InAuZrTe$_3$, slab cut parallel to the (010) plane, about 8 Å thick (on the ordered crystal's own axes)
functional: MS1
vacuum work function: 4.0 eV

Mg$_3$Au$_4$Zn [P4/mmm], (110) facet, 11.5 Å film
functional: HSE06
vacuum work function: 4.3 eV

CoSi [Pnma], (100) surface, 10.6 Å film
functional: rMS-RPBEl
vacuum work function: 4.9 eV
experiment: CoSi (P213): work function = 4.87 eV (polycrystal)

FeIr$_2$Rh [I-4m2], (100) facet, 7.5 Å film
functional: BEEF-vdW
vacuum work function: 5.2 eV

HgSn$_3$SbAs [P2$_1$/m], (001) facet, 8.9 Å film
functional: PBEsol+D3(BJ)
vacuum work function: 4.2 eV

TaWMo$_2$P$_4$ [P3m1], (11-20) facet, 4.8 Å film
functional: HSE06
vacuum work function: 4.7 eV

TiRh$_5$Zn$_2$ [I4/mmm], (100) facet, 3.9 Å film
functional: HSE12
vacuum work function: 4.7 eV

Ag$_5$In$_4$ [P-1], (001) facet, 8.8 Å film
functional: LDA
vacuum work function: 4.4 eV

Y$_6$PdCu$_5$ [Cmmm], (010) facet, 14.6 Å film
functional: HSE06
vacuum work function: 3.2 eV

ScTiGe$_4$ [Amm2], (010) facet, 3.7 Å film
functional: PBEsol
vacuum work function: 4.5 eV

Hf$_3$Mn$_2$Ir [P4/mmm], (110) facet, 8.9 Å film
functional: LDA
vacuum work function: 4.2 eV

HfTaSi, slab cut parallel to the (001) plane, about 7 Å thick (on the ordered crystal's own axes), with Nb for the outermost Hf
functional: HSE06
vacuum work function: 3.8 eV